Simulation summary

- CsRb3As4O8 in Pm: PBE+D3(BJ) ΔE_f -1.52 eV per atom
- YSc2N3 in No. 12: PET-OMat-S (machine-learned potential) ΔE_f -1.85 eV per atom
- CoSe in P63/mmc: PBE (remark: doubtful: it includes the strain energy of another functional's geometry) ΔE_f -0.12 eV per atom; vs measured: formation enthalpy = -14.6 kcal/mol (298 K)
- Na3BiO4 in P2/c: PBE+D3 (remark: doubtful: it includes the strain energy of another functional's geometry) ΔE_f -1.45 eV per atom; vs measured: formation enthalpy = -291 kcal/mol (298 K)
- TiNb5Cr2C4 in No. 6: PBE (remark: doubtful: it includes the strain energy of another functional's geometry) ΔE_f -0.44 eV per atom
- rutile tin dioxide: r2SCAN ΔE_f -1.90 eV per atom; vs measured: formation enthalpy = -581 kJ/mol (cassiterite, 298 K)
- GeSb2STe3 in No. 160: PBE (remark: doubtful: it includes the strain energy of another functional's geometry) ΔE_f -0.10 eV per atom
- HfMoN2 in No. 174: rSCAN (remark: doubtful: it includes the strain energy of another functional's geometry) ΔE_f -1.26 eV per atom
- MoW2Se3Te3 in No. 8: PET-OMat-S+D3(BJ) (machine-learned potential) ΔE_f -0.35 eV per atom
- BiRuO3 in No. 161: r2SCAN (remark: doubtful: it includes the strain energy of another functional's geometry) ΔE_f -1.09 eV per atom
- Ni3Sn-type Ti3In: revPBE (remark: doubtful: it includes the strain energy of another functional's geometry) ΔE_f -0.08 eV per atom
- Mg6Zn5In in No. 44: r2SCAN ΔE_f -0.01 eV per atom